Simulation summary

crystal	theory	remark	result
Sn on W's site in free-standing monolayer 2H-WS2	HSE06	a lower bound, as the guest's own compounds aren't counted; not checked against measurements	E_f(q = 0), W-rich, μ_Sn = μ(α-Sn) 5.74 eV; E_f(q = 0), S-rich, μ_Sn = μ(α-Sn) 3.00 eV
substitutional point defect In_B in an unsupported h-BN monolayer	rev-vdW-DF2	depends on the cell's size; a lower bound, as the guest's own compounds aren't counted; not checked against measurements	neutral defect formation energy under B-rich conditions, with μ_In referenced to solid In 6.63 eV; neutral defect formation energy under N-rich conditions, with μ_In referenced to solid In 4.08 eV
Te-substitutional Ag in freestanding ML 2H-MoTe₂	r2SCAN+rVV10	not checked against measurements	formation energy when neutral (from fcc Ag and solid Te) 2.72 eV
cross-layer N_SeV_Se complex in suspended monolayer 2H-MoSe₂	HSE06	not checked against measurements	defect formation energy in the neutral charge state, with chemical potentials set by N₂ gas and solid Se 3.55 eV
Cl on Se's site in free-standing monolayer WSe2 (2H) under 4% biaxial tension	r2SCAN+rVV10	depends on the cell's size; not checked against measurements	defect formation energy in the neutral charge state, with chemical potentials set by Cl₂ gas and solid Se 0.86 eV
As substitutional at the Se site of freestanding single-layer 1T-PtSe₂	r2SCAN+rVV10	a lower bound, as the guest's own compounds aren't counted; not checked against measurements	neutral defect formation energy under Pt-rich conditions, with μ_As referenced to solid As 0.52 eV; neutral defect formation energy under Se-rich conditions, with μ_As referenced to solid As 1.05 eV
Ge substitutional at the Sn site of freestanding single-layer 1T-SnS₂	HSE06	not checked against measurements	formation energy when neutral (from diamond-structure Ge and α-Sn) 0.81 eV
an adatom of Ti on free-standing monolayer MoS2 (2H) under 4% biaxial tension	rev-vdW-DF2	not checked against measurements	neutral-defect formation energy with μ_Ti from hcp Ti 1.51 eV